Computed values

r²SCAN gives tetragonal MgPtAu2 in I-4m2 a principal component of the electric field gradient at the platinum site of 11.0 ×10²¹ V/m² and an EFG asymmetry (Pt) of 0.00. r²SCAN gives trigonal MgAgAu2Zn2 in P-3m1 a principal component of the electric field gradient at the gold site of 9.60 ×10²¹ V/m², an EFG asymmetry (Au) of 0.00, an unsigned quadrupole coupling constant (QCC) of Au of 127 MHz and a highest zero-field quadrupole resonance frequency of the Au nuclei of 63.5 MHz. r²SCAN predicts that 193Ir Mössbauer spectroscopy of monoclinic Y3Ir2Si4 in C2/m has a nuclear quadrupole splitting of Ir of 3.95 mm/s, a principal component of the electric field gradient at the iridium site of 23.0 ×10²¹ V/m² and an EFG asymmetry (Ir) of 0.85. r²SCAN gives tetragonal Cu4Au in I4/m a principal component of the electric field gradient at the gold site of 2.98 ×10²¹ V/m² and an EFG asymmetry (Au) of 0.00. r2SCAN + SOC gives VPd14Al in P4/mmm a magnetocrystalline anisotropy energy per unit volume of -0.036 MJ/m³ and a magnetocrystalline anisotropy energy of -0.053 meV per magnetic atom. r²SCAN predicts that tetragonal Mg2NbIr5B2 in P4/mbm has a principal component of the electric field gradient at the boron site of 0.15 ×10²¹ V/m², an EFG asymmetry (B) of 0.05, an unsigned quadrupole coupling constant (QCC) of B of 0.149 MHz and a highest zero-field quadrupole resonance frequency of the B nuclei of 0.075 MHz. r2SCAN with HSE06 band edges predicts that an Al substitutional on Sn (Al_Sn) in trigonal La3Ga5SnO14 in P321 (in the growth that favours it most) (remark: further charges may be stable; By its imaginary polar vibration the perfect crystal would distort at 0 K, and these numbers are for the undistorted form) has a defect formation energy at the valence band maximum (q = 0) of 1.79 eV. r²SCAN predicts that tetragonal Y3Au2In in P4/mmm has a principal component of the electric field gradient at the gold site of 3.54 ×10²¹ V/m², an EFG asymmetry (Au) of 0.00, an unsigned quadrupole coupling constant (QCC) of Au of 46.8 MHz and a highest zero-field quadrupole resonance frequency of the Au nuclei of 23.4 MHz.